compound & case & method & remark & result \\
\hline
amorphous SiO₂ with 4.1 OH/nm² & band of the O-H stretch of hydrogen-bonded OH bonded to Si (the higher in wavenumber of 2 such; one mode per cell) at the reacting site after the step O-H* + O-Hf(OH)3* → (O)2Hf(OH)2* + H2O (earlier: HfCl4 binds at O-H and loses Cl as HCl, then H2O replaces the grafted group's Cl with OH, releasing HCl (three times)), cell covering 1.5 square nanometres & rev-vdW-DF2 & such values missed their lab check in r2SCAN+rVV10; one small patch, and a learned potential made the glass; the product may have lower forms & ω_harm 3272 cm^-1 \\
ferroelectric orthorhombic HfO₂ & fluorine atom occupying an oxygen lattice site complexed with interstitial hydrogen, charge -2, at a 3-fold site of O, C1 symmetry, local vibrational mode: the 2nd highest of 3 & HSE06 at r2SCAN's lattice & - & harmonic mode frequency ω (96-site supercell, Brillouin zone sampled at one point) 1319 cm^-1 \\